Computed values

Within RPBE on rescaled r²SCAN geometries, the Ti-P complex formed by replacing two Cu atoms with one Ti and one P in copper in No. 225 (supercell of 108 sites, pair distance 3.57 Å, ideal sites 3.57 Å apart, 4 shared host neighbours) (remark: the same calculation in r2SCAN missed its lab check on indium's pairs in Cu and Ag) is found to have a binding energy (positive if they attract) of -0.050 eV. The interstitial-interstitial H–O complex in aluminum in No. 225 (108-atom host supercell, solutes separated by 2.22 Å, 2 host atoms adjacent to both, 4 aluminum atoms around H and 4 around O) was studied in PBEsol on rescaled r²SCAN geometries (remark: not checked against measurements; takes r2SCAN's k-mesh correction, which is too large for this functional), where its binding energy (positive if they attract) equals 0.108 eV.